First-principles data

reduced-density amorphous InGaZnO4 (ρ = 5.53 g cm⁻³), O atom (bonded to 2 In and 3 Zn; 3.39 Å from the defect) at an O vacancy holding one H (charge +1; as H on metal; the missing O was bonded to 1 In, 1 Ga and 1 Zn; nearest metals Ga at 1.7 Å, Zn at 2.0 Å, In at 2.3 Å, Ga at 2.8 Å and Ga at 3.3 Å) by r²SCAN (remark: such values missed their lab check; a learned potential made the glass; includes a lasting rearrangement of the glass) → oxygen-17 quadrupolar coupling C_Q -1.60 MHz, electric field gradient asymmetry parameter 0.68